Simulation summary

## model structure 2 for the SiO2-on-Si(001) system, Si atom (bonded to 1 H at 1.58 Å, 1 O at 1.63 Å and 2 Si at 2.34 to 2.37 Å; bonded to the added H; 2.4 Å into the Si from the interface) at interstitial H (charge +1; 1.9 Å into the Si from the interface) in a stack
HSE06 ΔSCF results
remark: atoms' shifts narrowly missed their lab check; one small model of the interface; the frozen core made Si's shifts 12% too large in test molecules
core-level Si 2p binding-energy shift (relative to the mean line inside the Si without the defect): 2.06 eV